With DFT (r2SCAN), we obtain for the (010) surface plane of MgN4Ti3 (Cmmm) a surface formation energy of 1.37 J m⁻². With r2SCAN+rVV10, we obtain for the (010) surface plane of NbSSe (Pnnm) a surface formation energy of 0.19 J m⁻². With r2SCAN+rVV10, we obtain for the (102) surface plane of hafnium zirconate (P21) a surface formation energy of 1.77 J m⁻². Calculations on the (001) surface plane of MoSi (P4/nmm) with DFT (r2SCAN) yield a surface formation energy of 2.27 J m⁻². With r2SCAN+U+rVV10, we obtain for the (10-2) surface plane of chromous phosphate (P21/c) a surface formation energy of 0.92 J m⁻². Calculations on the (80-1) surface plane of Ba3Cu4Sb4 (C2/m) with DFT (r2SCAN) yield a surface formation energy of 0.52 J m⁻². Calculations on the (111) surface plane of Sn2Zr3 (P4/mbm) with DFT (r2SCAN) yield a surface formation energy of 1.52 J m⁻². With DFT (r2SCAN), we obtain for the (100) surface plane of c-elemental silicon a surface formation energy of 1.49 J m⁻². When the (100) surface of Si (Fd-3m) is measured, the surface energy is 1.36 J/m² (diamond, single crystal, (100) face). Calculations on the (211) surface plane of L12 MgPt3 with DFT (r2SCAN) yield a surface formation energy of 1.86 J m⁻². With DFT (r2SCAN), we obtain for the (001) surface plane of AuTa2 (P42/mnm) a surface formation energy of 2.44 J m⁻². Calculations on the (001) surface plane of MgNaP (P4/nmm) with DFT (r2SCAN) yield a surface formation energy of 0.35 J m⁻². Calculations on the (101) surface of Gd4PbSb2 (I-42d) with r2SCAN+rVV10 yield a surface formation energy of 1.17 J m⁻². Calculations on the (11-26) surface plane of FeIr3Sm2 (R-3m) with DFT (r2SCAN) yield a surface formation energy of 1.95 J m⁻². With r2SCAN+rVV10, we obtain for the (131) surface of Y6GaSe2S3 (C2/m) a surface formation energy of 0.86 J m⁻². Calculations on the (111) surface plane of Al4O7Sn (Pmn21) with DFT (r2SCAN) yield a surface formation energy of 1.20 J m⁻². Calculations on the (101) surface plane of HgIr2Tb2 (C2/c) with DFT (PBEsol) yield a surface formation energy of 1.25 J m⁻². With DFT (r2SCAN), we obtain for the (100) surface plane of La4Mg3O9 (Cc) a surface formation energy of 0.92 J m⁻². Calculations on the (201) surface plane of In2NTi6 (P4/mmm) with DFT (r2SCAN) yield a surface formation energy of 1.88 J m⁻². Calculations on the (0001) surface of AlS (R3m) with r2SCAN+D4 yield a surface formation energy of 0.11 J m⁻². Calculations on the (10-2) surface plane of CoNi3Si4 (P21/m) (no spin) with DFT (r2SCAN) yield a surface formation energy of 2.18 J m⁻². Calculations on the (110) surface plane of HfPt31S32 (Imm2) with DFT (r2SCAN) yield a surface formation energy of 0.99 J m⁻². Calculations on the (211) surface of Ho3Ni6Ga2 (Im-3m) (no spin) with DFT (r2SCAN) yield a surface formation energy of 1.75 J m⁻². Calculations on the (0001) surface plane of PbS8Zr4 (R-3m) with r2SCAN+rVV10 yield a surface formation energy of 0.29 J m⁻². With r2SCAN+rVV10, we obtain for the (11-22) surface of Bi3OSe3 (P63/m) a surface formation energy of 0.36 J m⁻².